Formula, Space group, Case, Theory, Remark, Result, expt.
HfZnGa2, No. 123, -, MS-PBEl, -, D(E) averaged from about 0.2 eV below to about 0.2 eV above E_F 0.277 states/eV per atom; average Fermi velocity 8.613 10⁵ m/s, -
Ti2TaVGe2, Immm, -, GGA-PBEsol, -, lowest optical-branch frequency at the BZ center (negative for an imaginary mode) 120.6 cm^-1, -
RhRu5, No. 65, -, GGA-PBEsol, -, incompressibility 335 GPa, -
VMnFe4, F-43m, -, optB88-vdW, doubtful, net magnetic moment μ 1.73 Bohr magnetons per atom, -
PtMn8, I4/mmm, -, GGA-PBEsol, -, atomic volume 10.9 Å³/atom, -
CaZn2Bi2, No. 164, -, GGA-PBEsol, doubtful: the cell is unstable against strain in DFT, elastic stiffness coefficient c11 70.28 GPa; elastic stiffness coefficient c12 35.16 GPa; elastic stiffness coefficient c13 26.95 GPa; elastic stiffness coefficient c33 64.59 GPa; elastic stiffness coefficient c44 -11.64 GPa, -
Sn3Be2Se4Te, No. 160, -, PET-OMat-S (machine-learned potential), without LO-TO splitting, highest phonon wavenumber at q = 0 (without LO–TO splitting) 468 cm^-1, -
K2PdS2, Immm, -, r2SCAN meta-GGA, -, incompressibility 38 GPa, -
Au8Ba2Bi3Sb, No. 6, -, r2SCAN meta-GGA, -, D(E) averaged from about 0.4 eV below to about 0.4 eV above E_F 0.260 states/eV per atom, -
NbVPd6, No. 187, -, MACE-MPA-0 (machine-learned potential), -, lowest optical-branch frequency at the BZ center (negative for an imaginary mode) 61.90 cm^-1, -
In2B4PSb5, No. 156, "+1.5% biaxial strain in the (0001) plane, other dimensions held", HSE06 hybrid DFT, -, D(E) averaged from about 0.4 eV below to about 0.4 eV above E_F 0.268 states/eV per atom, -
GaAl5P5As, No. 156, -3.6% biaxial strain in the (0001) plane, GGA-PBEsol, -, m_h* (harmonic average over directions) 0.362 m_e; strain energy 32.86 meV atom⁻¹; average in-plane stress (tensile positive) -7.286 GPa, -
IrZn2Cu4, No. 160, -, HSE06 hybrid DFT, -, D(E) averaged from about 0.2 eV below to about 0.2 eV above E_F 0.295 states/eV per atom, -
CoAuAg4Sn6, No. 164, -, DFT-LDA, -, calculated VBM–CBM gap 0.00 eV, -
BaLuTe2Cl, No. 123, -, DD-PBE0, -, calculated VBM–CBM gap 1.55 eV, -
NiCu4Ag4, No. 139, -, GGA-PBEsol, -, elastic stiffness coefficient c33 170.9 GPa; elastic stiffness coefficient c44 77.41 GPa; ν (Hill average) 0.362; polycrystalline P-wave velocity 4.526 km/s; v_t (polycrystal) 2.107 km/s; elastic Debye temperature θ_D 295.7 K, -
In5Ga3Se7S, No. 156, +1.6% biaxial strain in the (0001) plane, GW (G0W0@PBEsol), doubtful: a single step from semilocal orbitals may not be sound here, calculated smallest direct gap 0.900 eV, -
TiO2(B), -, +2.25% shear strain between [001] and [010], GGA-PBEsol, doubtful, m_h* (harmonic average over directions) 3.769 m_e, "unstrained TiO2 (anatase, I41/amd): hole mass = 0.8 m_e (298 K)"
Cs2NiTeO6, No. 164, at 8 GPa, SG4, -, atomic volume 15.3 Å³/atom, -
HfPtSnS6, No. 8, -, r²SCAN+D3(BJ), -, average electron effective mass 1.11 m_e, -
MgZrRhIn, F-43m, -, optB86b-vdW, -, incompressibility 122 GPa, -
TiNb3S8, P-3m1, -1% biaxial strain in the (0001) plane, rev-vdW-DF2, -, atomic volume 18.6 Å³/atom, -
Bi2Sb2STe5, P2/m, +0.5% biaxial strain in the (001) plane, rev-vdW-DF2, -, atomic volume 32.7 Å³/atom, -
SiO2, No. 19, -0.5% biaxial strain in the (001) plane, Tersoff (force field), -, strain energy 0.154 meV atom⁻¹; average in-plane stress (tensile positive) -0.332 GPa, -